Calculated properties

* Fe6GaSb3 in P4/mmm, No. 123: r2SCAN meta-GGA V/N 17 Å3/atom
* Y4PoTe5 (0 2 1) in Fdd2, No. 43: r²SCAN+rVV10 surface energy σ 0.6 J/m2
* NiTi7V7O24(PO4) in P1, No. 1: HSE06 hybrid DFT V/N 12 Å3/atom
* Al3RuO6 in R-3c: r2SCAN meta-GGA heat of formation -2.7 eV per atom
* Co2Al5 in P63/mmc, No. 194: r2SCAN meta-GGA elongation of the Wulff shape 1.01, flatness of the crystal's equilibrium form 1, fractional area of the dominant set of symmetry-equivalent faces on the Wulff polyhedron 26 %, average surface energy γ_avg of the Wulff particle 1.78 J/m2, formation energy ΔE_f for a 5 nm crystallite -0.222 eV per atom, particle sphericity from the Wulff construction 0.96
* Rh11PdIn20Ga4Te4 in Amm2, No. 38: r2SCAN meta-GGA K_0 102 GPa
* LuScTi4Ni8Pd10 in P4mm, No. 99: r2SCAN meta-GGA K_0 185 GPa
* V2O5 in C2/m: r²SCAN+rVV10 D_calc 3.50 g/cc, signed distance to the hull of all other phases (positive above) 15 meV atom⁻¹, cohesive energy 5.94 eV per atom [lab value: V2O5 (orthorhombic, Pmmn): density 3.36 g/cm³, cohesive energy 5.629 eV per atom (atomization energy at 0 K)]
* Cs2SrTi2O6 in I4/mmm, No. 139: r2SCAN meta-GGA D_calc 4.92 g/cc, signed distance to the hull of all other phases (positive above) 100 meV atom⁻¹, cohesive energy 5.59 eV per atom
* K3Na3LiAl3Ge2O12 in P1: r2SCAN meta-GGA V/N 14 Å3/atom
* NaGaO2 in Pnma, No. 62: DD-RSH-CAM with spin-orbit coupling calculated E_g 6.0 eV
* GdBO3 in Pnma, No. 62: r2SCAN meta-GGA calculated E_g 4.2 eV